Simulation summary

HgBr2 (P42/mnm, No. 136)
functional: r²SCAN
calculated band gap: 2.03 eV
lab value: HgBr2 (Cmc21): band gap = 3.5 eV (end member of Hg(BrxI1-x)2)

SrCuBSe3 (Cmcm, No. 63)
functional: HSE06
calculated lowest direct bandgap: 2.63 eV
density: 4.26 g/cm^3